DFT results

Q: What does HSE give for O on N's site beside O on N's site in free-standing monolayer h-BN (remark: the conduction band edge is a weakly bound state; such values missed their lab check)?
A: The transition level below conduction band (+2/+1) is 4.75 eV and the transition level below conduction band (+1/0) is 3.30 eV.

Task: estimate the HISS result for H interstitial in amorphous In-Ge-O (In:Ge = 5:1) (155-atom sample no. 2) (remark: a learned potential made the glass; not checked against measurements; corrected for the glass's own relaxation).
Answer: transition level below conduction band (+1/-1, between each charge's most stable site, counting only the hydride at -1) -1.21 eV and transition level below conduction band (+1/-1, between each charge's most stable site) -0.67 eV

Q: What does HSE give for the N dopant at the O site of amorphous Ga-Zn-O with cation ratio Ga:Zn = 5:1 (mean over sites) (remark: a learned potential made the glass; not checked against measurements, and a related check on crystals missed; a single hole may be bound too weakly)?
A: The transition level below conduction band (+1/0) is 1.57 eV, the transition level below conduction band (0/-1) is 1.55 eV, the transition level above valence band (+1/0) is 1.85 eV and the transition level above valence band (0/-1) is 1.88 eV.

Q: What does HSE give for Sn on Ge's site in free-standing monolayer GeS (puckered) (remark: the defect holds the carrier little better than the perfect sheet does; such values missed their lab check)?
A: The transition level below conduction band (0/-1) is -0.24 eV and the transition level below conduction band (-1/-2) is -0.54 eV.

Q: What does DD-PBE0 give for interstitial H in amorphous In-Si oxide (In:Si = 5:1) (mean over sites) (remark: a learned potential made the glass; not checked against measurements; some of its traps are shallow in r2SCAN, and may ionise in a larger cell)?
A: The transition level below conduction band (+1/-1) is -0.35 eV and the transition level below conduction band (+1/-1, after any downhill hop at each charge) is -0.42 eV.

Q: What does HSE06 (relaxed in HSE06) give for H interstitial in amorphous In-Sn-O (In:Sn = 9:1) (153-atom sample no. 2) (remark: a learned potential made the glass; not checked against measurements; the RPA puts such levels lower in energy)?
A: The transition level below conduction band (+1/-1, between each charge's most stable site, counting only the hydride at -1) is -1.34 eV and the transition level below conduction band (+1/-1, between each charge's most stable site) is -1.07 eV.

Q: What does HSE06 (relaxed in HSE06) give for N_O in amorphous In-Ga-Zn-O (In:Ga:Zn = 1:1:4) (at an O site originally bonded to Ga at 1.83 Å, Zn at 1.98 Å, In at 2.05 Å) (remark: a learned potential made the glass; not checked against measurements, and a related check on crystals missed; one site in one model; includes a lasting rearrangement of the glass)?
A: The transition level below conduction band (+1/0) is 0.17 eV, the transition level above valence band (+1/-1) is 1.99 eV and the transition level above valence band (+1/0) is 2.15 eV.

Task: estimate the DD-PBE0 result for Cl on O's site in amorphous Ga-Zn oxide (Ga:Zn = 1:5) (at an O site originally bonded to Ga at 1.80 Å, Ga at 1.82 Å, Zn at 1.96 Å) (remark: a learned potential made the glass; not checked against measurements; one site in one model; one of its charges may have a lower form; the ion has left its site, so it's more like an interstitial near a neutral vacancy; includes a lasting rearrangement of the glass).
Answer: transition level below conduction band (+1/-1) -0.03 eV

Task: estimate the HSE06 (relaxed in HSE06) result for self-trapped holes (a peroxide at charge +2) in amorphous Ga-Zn oxide (Ga:Zn = 1:2) (on atoms within a few Å of an O site at the top of the valence band, originally bonded to Zn at 1.94 Å, Zn at 1.95 Å, Zn at 1.99 Å, Zn at 2.04 Å) (remark: a learned potential made the glass; not checked against measurements, and a related check on crystals missed; one site in one model).
Answer: transition level below conduction band (+2/0) 2.35 eV, transition level below conduction band (+2/+1) 2.33 eV, transition level below conduction band (+1/0) 2.38 eV, transition level above valence band (+2/0) 0.44 eV, transition level above valence band (+2/+1) 0.46 eV and transition level above valence band (+1/0) 0.42 eV

Task: estimate the HISS result for interstitial H in amorphous In-Sn-Zn oxide (In:Sn:Zn = 4:1:1) (mean over sites) (remark: a learned potential made the glass; not checked against measurements; some of its traps are shallow in r2SCAN, and may ionise in a larger cell).
Answer: transition level below conduction band (+1/-1) -0.76 eV and transition level below conduction band (+1/-1, after any downhill hop at each charge) -0.77 eV

Task: estimate the HSE result for Bi$_{Pb}$ in tetragonal lead titanium oxide (P4mm) (remark: spin-orbit coupling matters here, and is left out; the host's gap is unsure; this method missed its lab check).
Answer: transition level below conduction band (+1/0) 0.35 eV

Task: estimate the HSE06 (relaxed in HSE06) result for H interstitial in amorphous In-W-O (In:W = 14:1) (156-atom sample no. 6) (remark: a learned potential made the glass; not checked against measurements; the RPA puts such levels lower in energy).
Answer: transition level below conduction band (+1/-1, between each charge's most stable site, counting only the hydride at -1) -1.19 eV and transition level below conduction band (+1/-1, between each charge's most stable site) -0.93 eV